Calculated properties

formula	symmetry	functional	result
Sc5AlN6	P-6m2	r2SCAN+rVV10	lowest optical phonon at the zone centre (negative if imaginary) 141.2 cm⁻¹
cubic spinel nickel cobaltite	-	MS2	density of states within about 0.4 eV of the Fermi level 0.429 states/eV per atom; spin polarisation near the Fermi level -99.98 %; largest spin moment on one atom 1.621 μB